Within the mean of r2SCAN and BEEF-vdW, adsorbed oxygen on a single-layer Ag skin on Au(111) is found to have an E_ads(O) at 1/4 ML of -0.447 eV, an O adsorption energy (θ = 1/4 → 1/2 ML) of 0.542 eV, a ΔE_ads(O, 1/2 → 1 ML) of 1.53 eV, a change in surface work function upon adsorption of 1/4 ML of 1.15 eV, a frequency of the oxygen vibration normal to the surface at 1/4 ML coverage of 378 1/cm and an energy change on swapping the surface and subsurface layers under oxygen of 0.026 eV/atom.
O_ads on Os(0001) covered with one monolayer of Pt (strain = +4%) was studied in PET-MAD (a learned potential), where its E_ads(O) at 1/4 ML equals -1.90 eV, its O adsorption energy (θ = 1/4 → 1/2 ML) equals -1.34 eV, its ΔE_ads(O, 1/2 → 1 ML) equals -0.439 eV and its frequency of the oxygen vibration normal to the surface at 1/4 ML coverage equals 386 1/cm.
oxygen on a monolayer of Pt on Pt on Ir(111) was studied in r2SCAN (VASP, four layers), where its E_ads(O) at 1/4 ML equals -0.853 eV, its O adsorption energy (θ = 1/4 → 1/2 ML) equals -0.355 eV, its change in surface work function upon adsorption of 1/4 ML equals 0.06 eV and its frequency of the oxygen vibration normal to the surface at 1/4 ML coverage equals 500 1/cm.
Within HSE06 (VASP), oxygen on a monolayer of Pd on Ru on Ir(111) is found to have an E_ads(O) at 1/4 ML of -0.411 eV, an O adsorption energy (θ = 1/4 → 1/2 ML) of 0.15 eV, a ΔE_ads(O, 1/2 → 1 ML) of 1.21 eV and a change in surface work function upon adsorption of 1/4 ML of 1.68 eV.
adsorbed oxygen on a single-layer Rh skin on Pt(111) was studied in the mean of r2SCAN and BEEF-vdW, where its E_ads(O) at 1/4 ML equals -2.51 eV, its O adsorption energy (θ = 1/4 → 1/2 ML) equals -1.99 eV, its ΔE_ads(O, 1/2 → 1 ML) equals -1.48 eV, its change in surface work function upon adsorption of 1/4 ML equals 0.36 eV, its frequency of the oxygen vibration normal to the surface at 1/4 ML coverage equals 430 1/cm and its energy change on swapping the surface and subsurface layers under oxygen equals 0.31 eV/atom.
Within r2SCAN (VASP), O_ads on Fe(110) covered with one monolayer of V (strain = -0.8%) is found to have an E_ads(O) at 1/4 ML of -5.27 eV, an O adsorption energy (θ = 1/4 → 1/2 ML) of -4.18 eV and a ΔE_ads(O, 1/2 → 1 ML) of -3.09 eV.
Within PET-MAD (a learned potential), O adsorbed on monolayer Os on Ir/Pd(111) under +1.5% strain is found to have an E_ads(O) at 1/4 ML of -3.96 eV, an O adsorption energy (θ = 1/4 → 1/2 ML) of -3.17 eV, a ΔE_ads(O, 1/2 → 1 ML) of -2.71 eV and a frequency of the oxygen vibration normal to the surface at 1/4 ML coverage of 486 1/cm.
Within r2SCAN (VASP, four layers), O/Pt/Zn/Pt(111) at +3% strain is found to have an E_ads(O) at 1/4 ML of -0.749 eV, a change in surface work function upon adsorption of 1/4 ML of 0.18 eV and a frequency of the oxygen vibration normal to the surface at 1/4 ML coverage of 430 1/cm.